{"formula": "YPt7P2", "sg": "I4/mmm, tetragonal", "xc": "r2SCAN", "formation energy per atom [eV/atom]": -0.70}
{"formula": "Y2Ni3ZnSn4", "sg": "P-4m2, tetragonal", "xc": "r2SCAN", "unscreened plasma energy of the conduction electrons [eV]": 4.65, "minimum principal-axis bare plasma energy ħω_p,min [eV]": 4.05, "ħω of the lowest plasmon [eV]": 14.36, "solar absorptance of an opaque sample [%]": 46, "daylight transmittance of a 10 nm film [%]": 29, "hyperbolic window width [eV]": 0.00}
{"formula": "Sr2Ni2Zn3", "sg": "C2/m, monoclinic", "xc": "r2SCAN", "mean Bader effective charge QB of Sr [e]": 1.25, "mean Bader effective charge QB of Ni [e]": -0.74, "mean Bader effective charge QB of Zn [e]": -0.34}
{"formula": "Li2TeI6", "sg": "R-3", "xc": "r²SCAN + spin-orbit coupling", "spin splitting of the valence band [meV]": 0.00, "valence-band spin-splitting coefficient α [eV Å]": 0.00, "spin-orbit-induced spin splitting in the conduction band [meV]": 0.00, "k-linear conduction-band spin-splitting coefficient [eV Å]": 0.00}